First-principles data

[r²SCAN] chlorine substituting for oxygen in amorphous gallium zinc oxide with Ga:Zn = 5:1, charge -1, as a chloride ion, with two electrons trapped near it, with Cl bonded to Ga at 2.36 Å, Ga at 2.45 Å (remark: a learned potential made the glass; the ion has left its site, so it's more like an interstitial near a neutral vacancy): highest harmonic wavenumber of the defect's atoms, with the host held = 264 cm-1, Bader charge of that Cl = -0.65 e
[r²SCAN] oxygen interstitial defect in a-Ga-Zn-O, Ga/Zn = 1/2, charge -2, as an oxide ion, with O bonded to Ga at 1.92 Å, Ga at 2.02 Å, Zn at 2.02 Å, Ga at 2.10 Å (remark: a learned potential made the glass): highest harmonic wavenumber of the defect's atoms, with the host held = 540 cm-1, Bader charge of that O = -1.34 e
[r²SCAN] substitutional F at the O site in amorphous InGaZnO4 quenched at 270 K/ps, q = +1, fluoride, d(F–In) = 2.08 Å, 2.21 Å (remark: a learned potential made the glass): highest harmonic wavenumber of the defect's atoms, with the host held = 414 cm-1, Bader charge of that F = -0.79 e
[r²SCAN] substitutional fluorine impurity (F_O) in amorphous In-Ga-Zn-O of composition In:Ga:Zn = 2:2:1, fluorine incorporated as fluoride, binding three indium atoms at 2.14, 2.23 and 2.40 Å, defect charge +1 (remark: a learned potential made the glass): highest harmonic wavenumber of the defect's atoms, with the host held = 381 cm-1, Bader charge of that F = -0.79 e